Calculated properties

r2SCAN run on NiRuSb6 [Pn-3, no. 201] finished: theoretical density = 7.53 g/cm3, decomposition energy (negative if stable) = -36 meV atom⁻¹, cohesive energy (E_coh) = 3.49 eV per atom
r2SCAN run on CaMgSi [Pnma, no. 62] finished: theoretical density = 2.24 g/cm3, decomposition energy (negative if stable) = -80 meV atom⁻¹, cohesive energy (E_coh) = 3.32 eV per atom
r2SCAN run on Ni6Pd2Hg2Zn5Al2 [Cmmm, no. 65] finished: theoretical density = 9.87 g/cm3, decomposition energy (negative if stable) = 44 meV atom⁻¹, cohesive energy (E_coh) = 3.39 eV per atom, total DOS at the Fermi energy = 0.38 per eV per atom
PBEsol run on Sn3B2S6 [R-3m, no. 166] finished: theoretical density = 4.03 g/cm3, decomposition energy (negative if stable) = 191 meV atom⁻¹, total DOS at the Fermi energy = 0.17 per eV per atom
r2SCAN+rVV10 run on Na2PdSe2 [Immm, no. 71] finished: theoretical density = 4.74 g/cm3, decomposition energy (negative if stable) = 13 meV atom⁻¹, cohesive energy (E_coh) = 3.35 eV per atom
PBEsol run on Zr2V2O [Fd-3m, no. 227] finished: theoretical density = 6.87 g/cm3, decomposition energy (negative if stable) = 40 meV atom⁻¹, total DOS at the Fermi energy = 0.97 per eV per atom
r2SCAN run on Mg3WN4 [I-43m, no. 217] finished: theoretical density = 6.41 g/cm3, decomposition energy (negative if stable) = 78 meV atom⁻¹, cohesive energy (E_coh) = 5.03 eV per atom
r2SCAN run on ScTa12As8S8 [R3m, no. 160] finished: theoretical density = 9.72 g/cm3, decomposition energy (negative if stable) = 9 meV atom⁻¹, cohesive energy (E_coh) = 6.04 eV per atom, total DOS at the Fermi energy = 0.14 per eV per atom